HSE06 on r2SCAN+rVV10 geometries predicts that (Ba, Hf) co-substituted perovskite CaTiO3 (4 Ba on Ca sites and 4 Hf on Ti sites per 8 formula units) (one quasi-random cell, stress-free, space group P1) (remark: not checked against measurements) has a theoretical VBM–CBM gap of 4.14 eV.
PBEsol on HSE06 geometries gives the (Sr_Hf–Si_Hf) defect complex in monoclinic HfO2 (P2_1/c) (charge -1, spin 1/2, about C1 symmetry, nucleus: Hf with 7 O at 1.99 to 2.27 Å, 2.16 Å from the atom with the most spin) (remark: this charge is never the stable one) an atomic spin population (Voronoi partitioning) of -0.009 electrons.
HSE06 predicts that the (Sr_La–F_O) defect complex in rhombohedral LaAlO3 (R-3c) (in its lowest form at each charge) (remark: rough, as the host's stress is far from linear; depends on the cell's size; not checked against measurements) has a change in defect formation energy at -1.5% volumetric strain under hydrostatic deformation, charge state 0 of 12 meV, a change in defect formation energy at +1.5% volumetric strain under hydrostatic deformation, charge state 0 of -16 meV and a change in defect formation energy at +2% biaxial strain in the (001) plane for charge state 0 of 352 meV.
r2SCAN+rVV10 gives the reaction Ge2H6(g) → GeH3* + GeH3* (dissociative adsorption; GeH3 goes to the Ge atom and GeH3 to the Ga atom) at the two atoms of one dimer (bare Ge and bare Ga) on otherwise H-covered Ge(001)-2×1 (2.56 nm² cell) a TS distance between the two Ge atoms that become bonded of 2.67 angstrom, a transition-state interatomic distance of the Ge–Ga bond made in the reaction of 3.05 angstrom, a TS bond length of the Ge–Ge bond that is cleaved of 2.61 angstrom and a lower bound on the imaginary frequency of the transition state of 174 cm-1.
r2SCAN gives Zr at the Al(111)/TiN(111) coincidence interface with Ti-terminated TiN (substituting on the most compressed Al site, one solute atom per 0.90 nm², matched at 13:12 surface cells, rotated by 16.1°, TiN strained by -1.7% and -1.7%) (remark: not checked against measurements; an idealized interface, with no sites tried inside the TiN; may depend on the cell's size) an energy change on moving the solute from a substitutional site in bulk Al to the segregation site of -0.12 eV.
r2SCAN ΔSCF predicts that the (Y_Zr–F_O) defect complex in ordered Hf0.5Zr0.5O2 (Pc) (polar orthorhombic phase, Hf and Zr in alternate (001) planes, charge -2, on the O site with 2 Zr at 2.04 to 2.16 Å and 1 Hf at 2.13 Å, atom: Y with 1 F at 2.19 Å and 6 O at 2.21 to 2.41 Å, part of the defect) (remark: such values missed their lab check, which had only other elements) has a ΔE_B(Y 3d) relative to Y_Hf (q = -1) of -0.25 eV, an initial-state component of the Y 3d XPS chemical shift, referenced to yttrium substituting for hafnium in the -1 charge state of 0.27 eV and a final-state screening term in ΔE_B(Y 3d) relative to Y_Hf(q = -1) of -0.52 eV.
TASK gives zinc on the hafnium site near the interface of a-HfO2 on a-In3GaZn2O8 (0.9 Å into the amorphous HfO2 from interface 2, at a site bonded to 8 O) (remark: one site in one model; the glass itself may hold the carrier; includes a wider rearrangement of the stack; involves a charge at which the stack's own anions bond to each other; the same calculation in HSE06 missed its lab check) a thermodynamic transition level ε(0/-2) relative to the valence band maximum of amorphous In3GaZn2O8 of 0.58 eV.
PBEsol ΔSCF on r2SCAN+rVV10 geometries gives a Cl atom (in Cl3Hf; bonded to Hf, and to Y of the surface; one of 2 alike) of reacted HfCl4 (split into Cl3Hf (on O and Y) and Cl (on Y)) on hydroxylated bixbyite Y2O3(111), with 3.1 bridging OH per nm² (coverage 0.52 per nm²) (remark: its lab check passed, but had no case like this; other products may be lower) a Cl 2p3/2 core-level binding energy (CLBE, from the surface's pre-adsorption vacuum level, aligned to one measured peak) of 202.16 eV.
r2SCAN+rVV10 gives a loss peak (mostly the symmetric C-H stretch of CH3 bonded to N) in the infrared difference spectrum (after less before, reacting groups only, field normal to the surface, 20 cm-1 line width) of the step O-H* + (O)2Hf(C5H5)(NMe2)* → (O)3Hf(C5H5)* + HNMe2 (earlier: HfCp(NMe2)3 binds at O-H and loses NMe2 as HNMe2, then the grafted group loses NMe2 as HNMe2 to another O-H) on OH-terminated amorphous SiO2 (4.1 OH nm⁻²) (1.5 nm² cell) (remark: not checked against measurements; one small patch, and a learned potential made the glass; the product may have lower forms) an I_IR lost per cell (one line of equal height) of 1.3 km/mol.
LDA predicts that Ga+Gd co-substituted AlN in the zinc blende structure (cation site fractions: Ga 16.7%, Gd 16.7%) (stress-free, one quasi-random Al32Ga8Gd8N48 cell) (remark: not checked against measurements) has a lattice parameter a of 4.505 angstrom.
PBEsol on HSE06 geometries predicts that Co on Ge's site in diamond-cubic Ge (Fd-3m) (at the measured lattice, charge -2, spin 3/2, about Td symmetry, nucleus: Ge with 4 Ge at 2.44 to 2.46 Å, 3.97 Å from the atom with the most spin, mean of 12 alike) (remark: the isotropic part lacks core polarization) has a ⁷³Ge isotropic HF parameter a of -5.24 MHz and an anisotropic ⁷³Ge hyperfine coupling constant b (A∥ = a + 2b) of -0.32 MHz.
LAK on r2SCAN geometries predicts that a Zn atom (bonded to 4 O; 3.10 Å from the defect) at interstitial H (charge -1; as a hydroxyl; nearest metals Zn at 2.5 Å, Zn at 2.5 Å, Zn at 2.5 Å, Zn at 2.6 Å and Zn at 3.1 Å) in amorphous In-Zn mixed oxide with a molar In-to-Zn ratio of 1:5 (remark: such values missed their lab check; a learned potential made the glass; it may ionize in a larger cell; metals trap two of the electrons, and in HSE06 such forms are almost never as stable as charge +1) has a nuclear quadrupole coupling constant C_Q of ⁶⁷Zn of 15.3 MHz.
HSE06 predicts that a Si dangling bond (backed by three Si, a centre of the Pb family) with added O near the interface of SiO2 on Si0.75Ge0.25(110) with the in-plane lattice parameter of the Si0.75Ge0.25 fixed to that of Si (0.8 Å into the Si0.75Ge0.25 from interface 2) (remark: one site in one model; the passivant also bonds to other atoms; the defect moves or rebonds away from this site) has a net spin magnetic moment in charge state +1 of 0.00 μB, a nearest-neighbor distance of the O atom, to Si, charge state +1 of 1.591 angstrom and an IAO-based partial atomic charge on O at total charge +1 of -0.86 e.
ωB97X-D3(BJ) predicts that the ligand-exchange pathway from ReCl5 + BH3 to ReHCl4 + BH2Cl in the gas phase has a 298 K reaction entropy at 1 bar of 32.7 J/(mol K) and a vibrational zero-point term in Δ_rH of 3.6 kJ/mol.
r2SCAN with HSE06 band edges predicts that the Rh_Sc defect in cubic Sc2O3 (on the 8a site with 6 O neighbours at a mean 2.12 Å) (remark: less sure for a partly filled d or f shell; the carriers may be the host's own; a charge may not be stable; the host's gap may be too narrow) has a (2+/3+) thermodynamic transition level above the valence band edge of 0.49 eV and a (2+/3+) thermodynamic transition level below the conduction band edge of 5.20 eV.
r2SCAN on HSE06 geometries predicts that the (H_i–N_B) defect complex in h-BN (at the measured lattice, charge 0, spin 1/2, about Cs symmetry, nucleus: B with 3 N at 1.45 to 1.48 Å, 2.51 Å from the atom with the most spin, mean of 2 alike) (remark: in a test radical the isotropic part was over 25% off the all-electron value) has an isotropic ¹¹B hyperfine coupling constant of 11.1 MHz and an axial part b of the boron-11 hyperfine tensor (where A∥ = a + 2b) of 2.90 MHz.
rev-vdW-DF2 on r2SCAN+rVV10 geometries gives the reaction Ge-O + HCl → Ge-Cl + H-O of one molecule with one Ge-O bond in amorphous GeO2 network (at one 1.75 Å bond picked for a low transition state, with the attacked Ge bonded to 4 O, and the leaving O to 2 Ge at an angle of 119° to the bond) (remark: the same calculation in r2SCAN+rVV10 missed its lab check on reaction energies; a learned potential made the glass) a ΔE_r with respect to the isolated gas molecule and the empty glass host (exothermic if < 0) of -0.36 eV.
r2SCAN gives substitutional Sc on the Al site at a pure-edge threading dislocation (b = a) in AlN (P6_3mc) (Burgers vector 1/3⟨11-20⟩, line along [0001], glide plane (1-100), core structure: 4 ring, one defect per 10.0 Å of line) (remark: this method missed its lab check in Si; the clean core has a lower form, which was corrected for) a dislocation binding energy for a Fermi level 0.56 eV above the valence band maximum, positive if attractive of 2.35 eV and a dislocation binding energy for a Fermi level 3.09 eV above the valence band maximum, positive if attractive of 2.35 eV.
optB88-vdW//rev-vdW-DF2 gives the dissociation of adsorbed SiH3Cl into adsorbed SiH2Cl and adsorbed H on the Si-terminated (011) surface of IrSi (b < a < c setting) precovered with 5.1 F per nm² (1.57 nm² cell) (remark: the same calculation in rev-vdW-DF2 missed its lab check on clean surfaces' barriers; it may split as it lands) a transition-state energy relative to the adsorbed reactant of 0.13 eV.
r2SCAN-D4/SMD//B3LYP-D4 with 12 explicit outer waters predicts that the solution-phase exchange [SiO(OH)3]⁻ + C6H6O ⇄ [SiO(C6H5O)(OH)2]⁻ + H2O (solvent: water) (ligand, in any protonation state: phenolate) (remark: not checked against measurements, and ωB97M-V/SMD's mean absolute error on binding constants is 2.5 log units) has a log_10 K (25 °C) of -1.7.
HSE06 ΔSCF on r2SCAN geometries predicts that a Ga atom (with a share of the trapped electrons; neighbours O at 1.88, 1.88 and 1.93 Å; nearest metal Ga at 2.47 Å; 1.5 Å from the defect) at an O vacancy with one H 2.8 Å away (charge -1; as H on metal; the missing O was bonded to 3 Ga; the metals nearest to the vacant site are Ga at 1.5 Å, Ga at 1.7 Å, Ga at 2.2 Å, Ga at 3.2 Å and Ga at 3.3 Å) in amorphous In-Ga oxide (In:Ga = 1:5) (remark: not checked against measurements; a learned potential made the glass; metals trap two of the electrons, and in HSE06 such forms are almost never as stable as charge +1; without the cell's charged background, about 0.2 eV higher per unit of positive charge) has a ΔBE(Ga 2p) relative to the Ga mean in the defect-free film of -0.56 eV.
RPBE//rev-vdW-DF2 predicts that CO-precovered Mo(110) (7.1 CO per nm²) with adsorbed HCOO (1.12 nm² cell) (remark: the same calculation in rev-vdW-DF2 missed its lab check on clean surfaces) has a formation energy taking H2O(g), CH4(g) and H2(g) as reference states of 1.45 eV and a change in adsorption energy relative to the clean surface (positive = weaker binding) of 0.47 eV.
B3LYP-D4/C-PCM predicts that aqueous Ge-Si scission with NH2O⁻ as the etching species (GeH(SiH3)2-SiH3 cluster for SiGe) (3 further explicit waters, etchant at 1 mol/L, direct path with no adduct) (remark: this method missed its lab check; ωB97M-V's barriers for Ge and SiGe are far above those from measured etch rates) has an increase in Gibbs energy at 25 °C across the pair of points setting the barrier in ωB97M-V of 142.7 kJ/mol.
HSE06 predicts that an N vacancy plus F close to the interface between Al2SiO5 and the (0001) face of GaN (0.8 Å into the GaN from interface 2, the N face, (000-1), of GaN against Al2SiO5) (remark: one site in one model) has a net spin magnetic moment in charge state +2 of 0.00 μB, a nearest-neighbor distance of the F atom, to Ga, charge state +2 of 2.028 angstrom and an IAO-based partial atomic charge on F at total charge +2 of -0.43 e.